Computed values

Task: estimate the DFT (r2SCAN) result for orthorhombic Hf$_{2}$TiFe intermetallic [Imm2, no. 44].
Answer: ΔE$_{f}$ -0.04 eV per atom

Q: What does r2SCAN+rVV10 give for monoclinic InZrBr$_{5}$ (indium zirconium bromide) [C2/c, no. 15]?
A: The theoretical energy gap is 1.86 eV.